crystal	system	theory	remark	Bader partial charge on the reacting Al atom in the transition-state structure [e]	Bader partial charge on the reacting O atom in the transition-state structure [e]	Bader partial charge on the reacting Mo atom in the transition-state structure [e]	Bader partial charge on the reacting F atom in the transition-state structure [e]
amorphous Al2O3 with 7.2 OH/nm²	reaction MoOF4 → MoOF3* + F* at a full inhibitor layer of acetic acid (bound by AcOH + OH* → C2H3O2* + H2O; 5.4 per nm²), less one molecule per cell,, A = 1.11 nm² per cell	r2SCAN+rVV10	one patch of a glass that a learned potential made; the reference layer relaxed to a lower form; the slab has a lower form	2.59	-1.45	2.94	-0.91